Computed values

Crystal; Symmetry; Method; Net magnetic moment [μB/atom]
RbCeSe2; R-3m, rhombohedral; DFT (PBEsol); 0.25